DFT results

amorphous SiO2 with a methylated surface, used as a model of SiOCH, having 2.8 Si-CH3 and 1.4 OH per square nanometer, reaction CoCp(CO)2 → Co(C5H5)(CO)* + CO (CoCp(CO)2 = dicarbonyl(cyclopentadienyl)cobalt), 1.45 nm² supercell by r2SCAN+rVV10 (remark: one patch of a glass that a learned potential made; the slab may have a lower form) → qB(reacting O, TS) from Bader charge analysis -1.45 e, qB(reacting Co, TS) from Bader charge analysis 0.79 e, qB(reacting C, TS) from Bader charge analysis 0.94 e
HfBr4/NH-terminated TiN(111), NH filling the next N layer, molecular adsorption, coverage 1.08 nm⁻² by rev-vdW-DF2 (remark: an idealized termination) → min. d(Hf–N), adsorbate Hf to surface N 2.27 Å
theta-Al2O3 (C2/m), vacancy of Al, in its lowest form at each charge by HSE06 (remark: the supercell may bias an open shell's anisotropy; not checked against measurements) → shift of the defect formation energy on -1.5% hydrostatic volume change, q = -2, Fermi level pinned at the valence band maximum -37 meV, shift of the defect formation energy on +1.5% hydrostatic volume change, q = -2, Fermi level pinned at the valence band maximum 20 meV, change in defect formation energy at -2% biaxial strain in the (001) plane for charge state -2, with the Fermi level at the VBM -454 meV, change in defect formation energy at +2% biaxial strain in the (001) plane for charge state -2, with the Fermi level at the VBM 346 meV, formation energy change ΔE_form at the VBM for defect charge -2 (uniaxial stress ∥ [100], -1% strain) 42 meV, formation energy change ΔE_form at the VBM for defect charge -2 (uniaxial stress ∥ [100], +1% strain) -46 meV
monoclinic HfO2 (P21/c), Co on Hf's site, net spin 4 μB at charge -1 and 3 μB at charge -2 by r2SCAN + one-dimensional multiphonon theory with HSE06 coupling (remark: the host also self-traps holes; from an extrapolated curve; other routes probably dominate; depends on where the coupling is taken; such values missed their lab check badly, and real capture can be far faster) → direct NMP hole capture cross section, 300 K, charge state -2 3.4e-17 cm²
amorphous 3:1:2 indium-gallium-zinc oxide, O atom (bonded to 3 In; 3.19 Å from the defect) at interstitial H (charge -1; as H on metal; nearest metals Ga at 1.7 Å, In at 1.9 Å, Zn at 2.2 Å, Ga at 3.0 Å and In at 3.4 Å) by LAK on r2SCAN geometries (remark: such values missed their lab check; a learned potential made the glass; the structure isn't a minimum in HSE06; usually not the lowest form at this charge) → ¹⁷O quadrupole coupling constant (C_Q) 5.13 MHz
vacancy of oxygen at the 180-degree domain wall on (010) in polar orthorhombic (Pca21) Hf0.5Zr0.5O2, one defect of charge +1 per 53 Å² of wall, located at (0.25, 0.75, 0.25) of the non-polar parent cell, 3-coordinate oxygen site, cation species alternating plane by plane along c, tetragonal pattern conserved, polar layers in registry by r2SCAN+rVV10 (remark: not checked against measurements; the wall slides freely from some places; the wall is held partway through a step, so it depends on the defects' spacing; uncorrected for its images' field, which can attract the wall) → energy of attraction between the defect and the domain wall (negative if they repel) 0.164 eV
BCl* dissociation to B* and Cl* on the Rh(111) surface by harmonic transition-state theory on optB88-vdW//rev-vdW-DF2 (remark: the same calculation in rev-vdW-DF2 missed its lab check on barriers) → log₁₀ of the forward rate constant kf (s⁻¹) at 200 °C 0.8, log₁₀ of the forward rate constant kf (s⁻¹) at 300 °C 2.8, log₁₀ of the forward rate constant kf (s⁻¹) at 400 °C 4.2, 300 °C reverse rate constant per site at unit coverages, log10(k/s⁻¹) 6.1
pseudomorphic Ni/Ir(111) by RPBE (remark: the same calculation in r2SCAN+rVV10 missed its lab check on wetting) → energy per atom to add ML 1, referenced to strain-free bulk metal (negative if wetting) 0.01 eV, ΔE per atom for adding monolayer 2 from unstrained bulk metal 0.09 eV, ΔE per atom for adding monolayer 3 from unstrained bulk metal 0.17 eV, first-monolayer wetting energy per unit area relative to the bulk metal (negative = wetting) 0.03 J/m², first-layer binding energy per atom with respect to isolated gas-phase atoms (positive if bound) 4.12 eV, overlayer-to-subsurface energy difference per atom, E_sub − E_surf, for the first ML capped by one substrate layer -0.02 eV
O vacancy near the SiO2/Si0.75Ge0.25(001) interface, with Si0.75Ge0.25 strained to Si, 0.2 Å inside the Si0.75Ge0.25 layer from interface no. 2, 2-fold Si coordination by HSE06 (remark: one site in one model) → spin-only total magnetic moment of the supercell, charge state 0 0.00 μB, d(Si–Si), shortest across the vacancy in the 0 charge state 2.76 Å
oxidation of the SiGe model compound SiH(GeH3)F–H at the Si–H bond with HO2⁻ in aqueous solution, microsolvated by 3 additional H2O, c(etchant) = 1 mol/L, oxidation in multiple steps by ωB97M-V/SMD//B3LYP-D4 (remark: this method missed its lab check) → Gibbs energy change ΔG for forming the prereaction complex from the separated reactants at 25 °C 21.6 kJ/mol, ΔGIM relative to the sum of the isolated reactants (adduct intermediate, T = 25 °C) -36.9 kJ/mol, Gibbs energy ΔG of the post-reactive complex relative to the reactants at infinite separation (25 °C) -459.5 kJ/mol
an O vacancy near the interface of amorphous HfO2 on monolayer WSe2, 4.2 Å into the amorphous HfO2 from interface 2, at a site bonded to 3 Hf by r2SCAN+rVV10 (remark: one site in one model; shallow levels aren't counted; a nearby site is lower; a lower state of another sort isn't counted; a lower structure may be missing) → stable charge state across the band gap of monolayer WSe2 2 e
diamond cubic Si (Fd-3m), As on Si's site next to interstitial N, charge 0, Cs symmetry, local vibrational mode: the highest of 3 by PBEsol at r2SCAN's lattice → harmonic wavenumber for a supercell of 64 lattice sites with single-k-point sampling 976 cm-1
an isolated pair of neutral Mg and Pd atoms, lowest electronic state found, the interaction energy over the bare nuclei's repulsion by scalar-relativistic r2SCAN (remark: not checked against measurements) → screening function φ(1.8 Å) 7.8e-05, screening function φ(2 Å) -0.000309, screening function φ(2.2 Å) -0.000483
EtOH adsorbed on 4H-SiC(0001), with one H on each top Si atom, molecular adsorption, coverage 1.02 nm⁻² by r2SCAN+rVV10 (remark: not checked against measurements) → electronic adsorption energy ΔE_ads, exothermic negative -0.22 eV
zinc blende BP, Cr at the B position (CrB), 300 K, defect conc. 1E20/cm3, q = +1, 2 unpaired e⁻, relaxation-time approx., excl. free-carrier scattering by HSE06 (partly with r2SCAN force constants) + T-matrix and Boltzmann transport (remark: the same calculation in r2SCAN missed its lab check on dopants that give free carriers; leaves out scattering by the defect's spin or reorientation; from a small supercell, whose images affect the defect strongly) → frequency below which phonons contribute 50% of κL 3.0 THz, phonon mean free path at 50% cumulative thermal conductivity 340 nm
amorphous 4:2:3 indium-gallium-zinc oxide, O atom (of a hydroxyl; neighbours Ga at 1.90 Å (which has 5 O), Zn at 1.96 Å (4 O); H at 0.981 Å; 0.98 Å from the defect) at interstitial H (charge -1; as a hydroxyl; nearest metals Zn at 2.4 Å, Ga at 2.5 Å, Zn at 3.0 Å, In at 3.2 Å and Ga at 3.3 Å) by r²SCAN (remark: such values missed their lab check; a learned potential made the glass; it may ionize in a larger cell; metals trap two of the electrons, and in HSE06 such forms are almost never as stable as charge +1; includes a lasting rearrangement of the glass) → ¹⁷O quadrupole coupling constant (C_Q) 7.10 MHz, quadrupolar asymmetry parameter ηQ 0.72
bare RuAl(110) surface, C atom (bonded to 3 H and Pt, and to Ru of the surface) of intact adsorbed Pt(MeCp)Me3, at a coverage of 1.00/nm² by r2SCAN ΔSCF on r2SCAN+rVV10 geometries (remark: not checked against measurements; partly dissociated, with a bond stretched by over 18%; at best metastable, as a reacted form is lower) → C 1s binding energy shift relative to C bonded to 3 H and Pt in gas-phase MeCpPtMe3, with the work function of the adsorbate-free surface added -0.75 eV, initial-state part of the C 1s shift (relative to C bonded to 3 H and Pt in gaseous Pt(MeCp)Me3, after adding the adsorbate-free surface's work function) 1.68 eV, final-state (screening) part of the C 1s shift (relative to C bonded to 3 H and Pt in gaseous Pt(MeCp)Me3, after adding the adsorbate-free surface's work function) -2.43 eV
the aqueous cleavage of the Si-O bond of SiF3-OSiH3 (a cluster model of SiO2) by HF with H3O⁺, 3 further explicit waters, etchant at 1 mol/L, its parts already together, associative path by ωB97M-V/C-PCM//B3LYP-D4 (remark: this method missed its lab check) → Gibbs energy ΔG of the post-reactive complex relative to the reactants at infinite separation (25 °C) 50.3 kJ/mol
second intermediate in the aqueous cleavage of the Si-N bond of Si(NHSiH3)2F-NHSiH3 (a cluster model of silicon nitride) by HF with HCl, 3 further explicit waters, etchant at 1 mol/L, its parts already together, associative path; at this point: adduct by B3LYP-D4/C-PCM → Si-N bond distance (bond to the leaving group) 1.843 Å
amorphous InGaZnO4 (cooled at 270 K/ps), O atom (neighbours Ga at 1.84 Å (which has 4 O), Ga at 1.95 Å (5 O), In at 2.13 Å (5 O)), defect-free, quenched sample 3, 1 eV broadening, energy scale calibrated to ZnO's measured peak by r2SCAN with a full core hole (remark: not checked against measurements; a learned potential made the glass) → σ_peak (O K-edge absorption, 1st of 3 peaks) 1.04 Mb, cross section at the 2nd of 3 maxima in the O K-edge NEXAFS 0.84 Mb, O K-edge XANES peak cross-section (peak 3 of 3) 0.41 Mb
aqueous reaction H3PO4 + [SiF3(OB(OH)3)]⁻ → SiF3(OP(O)(OH)2) + [B(OH)4]⁻, non-ionized species at 1 mol·L⁻¹ in pure water, solvent not modeled explicitly by DLPNO-CCSD(T)/CBS//B3LYP-D4 plus ωB97M-V/SMD solvation (remark: checked against only a few measurements) → reaction Gibbs energy ΔrG at 25 °C 49.9 kJ/mol
reaction Ru(cymene)(chd)* → Ru(chd)* + cymene* on Ru(10-15), chd: 1,3-cyclohexadiene, cymene: p-cymene by rev-vdW-DF2 (remark: this method missed its lab check; the barrier may be far too high, as the path may not begin at the reactant's lowest pose) → forward barrier Ea,fwd, referenced to the adsorbed reactant 1.02 eV, ETS relative to the gas-phase reactant -4.65 eV
Heusler LiRhGa2, r2SCAN-relaxed structure by LAK + Boltzmann transport with a constant mean free path (remark: the same calculation in r2SCAN missed its lab check) → ordinary Hall coefficient R0 in the weak-field limit at 295 K (negative for electron-like carriers) 0.643 ×10⁻¹⁰ m³/C
tetragonal (P42/nmc) HfO2 with Ce on 12.5% of the cation sites, clamped to the polar phase's (001) plane at 0% biaxial strain, in its own lowest orientation, one quasi-random Hf28Ce4O64 cell by LDA (remark: not checked against measurements; the tetragonal cell is distorted, and is tetragonal only on average) → average high-frequency dielectric constant ε∞ 5.54